LiGaGe2Si5As2 (P21/m) was studied in HSE, where its calculated band gap equals 0.8 eV.

YGe2Si6O (R-3m) was studied in HSE, where its calculated band gap equals 1.1 eV.